First-principles data

DD-PBE0 on HSE06 geometries gives a Be dopant on a Si site (Be_Si) in 4H-SiC (4H polytype, charge 0, spin 1, on the hexagonal site of Si, about Cs symmetry, nucleus: C with 3 Si at 1.87 Å and 1 Be at 2.07 Å, with the most spin, mean of 2 alike) an isotropic ¹³C hyperfine coupling constant of 22.8 MHz, an anisotropic ¹³C HFC A_aniso (A∥ = A_iso + 2A_aniso) of 17.7 MHz and an atomic spin population (Voronoi partitioning) of 0.392 electrons. DD-PBE0 on HSE06 geometries gives a substitutional Zn atom (Zn_C) in diamond (C) (charge -1, spin 1/2, about C3v symmetry, nucleus: C with 4 C at 1.51 to 1.56 Å, 4.15 Å from the atom with the most spin, mean of 3 alike) an isotropic ¹³C hyperfine coupling constant of 3.86 MHz, an anisotropic ¹³C HFC A_aniso (A∥ = A_iso + 2A_aniso) of 1.92 MHz and an atomic spin population (Voronoi partitioning) of 0.014 electrons.